{"formula": "amorphous mixed oxide of indium, gallium and zinc in the atomic proportions 2:1:2", "case": "defect-free, quenched sample 2", "xc": "HSE06 ΔSCF on r2SCAN geometries", "remark": "such values missed their lab check; a learned potential made the glass", "shift in mean XPS binding energy difference (O 1s − In 3d), referenced to crystalline In₂O₃ [eV]": -0.05, "average O 1s − Ga 2p core-level binding energy difference minus that of crystalline β-Ga₂O₃ [eV]": -0.36, "shift in mean XPS binding energy difference (O 1s − Zn 2p), referenced to crystalline ZnO [eV]": -0.38}
{"formula": "amorphous mixed oxide of indium, gallium and zinc in the atomic proportions 2:1:1", "case": "defect-free, quenched sample 5", "xc": "LAK ΔSCF on r2SCAN geometries", "remark": "such values missed their lab check; a learned potential made the glass", "shift in mean XPS binding energy difference (O 1s − In 3d), referenced to crystalline In₂O₃ [eV]": 0.05, "average O 1s − Ga 2p core-level binding energy difference minus that of crystalline β-Ga₂O₃ [eV]": -0.24, "shift in mean XPS binding energy difference (O 1s − Zn 2p), referenced to crystalline ZnO [eV]": -0.21}
{"formula": "a-InGaZnO₄ at a low density of 4.75 g/cm³", "case": "defect-free, quenched sample 2", "xc": "HSE06 ΔSCF on r2SCAN geometries", "remark": "such values missed their lab check; a learned potential made the glass", "shift in mean XPS binding energy difference (O 1s − In 3d), referenced to crystalline In₂O₃ [eV]": 0.20, "average O 1s − Ga 2p core-level binding energy difference minus that of crystalline β-Ga₂O₃ [eV]": -0.29, "shift in mean XPS binding energy difference (O 1s − Zn 2p), referenced to crystalline ZnO [eV]": -0.25}
{"formula": "amorphous In-Zn-O with In:Zn = 1:2", "case": "defect-free, quenched sample 1", "xc": "LAK ΔSCF on r2SCAN geometries", "remark": "such values missed their lab check; a learned potential made the glass", "shift in mean XPS binding energy difference (O 1s − In 3d), referenced to crystalline In₂O₃ [eV]": -0.07, "shift in mean XPS binding energy difference (O 1s − Zn 2p), referenced to crystalline ZnO [eV]": -0.62}